1. monoclinic gallia, interstitial hydrogen complexed with a gallium vacancy defect, charge -1, spin 1/2, on the Ga site with 4 O at a mean 1.84 Å, about Cs symmetry, nucleus: Ga with 6 O at 1.92 to 2.09 Å, 1.98 Å from the atom with the most spin, mean of 2 alike: r2SCAN on HSE06 geometries (remark: the isotropic part lacks core polarization; in a test radical the isotropic part was over 25% off the all-electron value) isotropic ⁶⁹Ga hyperfine coupling a -89.8 MHz, axial ⁶⁹Ga hyperfine coupling b (A∥ = a + 2b) -0.83 MHz
2. GaN (gallium(III) nitride), nitrogen self-interstitial, charge 0, spin 1/2, about Cs symmetry, nucleus: Ga with 4 N at 1.92 to 1.95 Å, 4.56 Å from the atom with the most spin, mean of 2 alike: PBEsol on HSE06 geometries (remark: the isotropic part lacks core polarization) isotropic ⁶⁹Ga hyperfine coupling a 12.6 MHz, axial ⁶⁹Ga hyperfine coupling b (A∥ = a + 2b) 1.38 MHz
3. InGaZnO4 (P2/m), Sn on Ga's site next to a vacancy of Zn, Ga and Zn ordered in rows, charge 0, spin 1/2, about C1 symmetry, nucleus: Ga with 5 O at 1.86 to 2.18 Å, 4.46 Å from the atom with the most spin: r2SCAN on HSE06 geometries (remark: this charge is never the stable one; the isotropic part lacks core polarization; in a test radical the isotropic part was over 25% off the all-electron value) isotropic ⁶⁹Ga hyperfine coupling a -9.30 MHz, axial ⁶⁹Ga hyperfine coupling b (A∥ = a + 2b) 0.33 MHz
4. GaAs (gallium(III) arsenide), oxygen-for-arsenic substitution, charge 0, spin 1/2, about C3v symmetry, nucleus: Ga with 3 As at 2.46 Å, with the most spin: hybrid DFT (HSE06) (remark: this charge is never the stable one; the isotropic part lacks core polarization) isotropic ⁶⁹Ga hyperfine coupling a 1721 MHz, axial ⁶⁹Ga hyperfine coupling b (A∥ = a + 2b) 75.3 MHz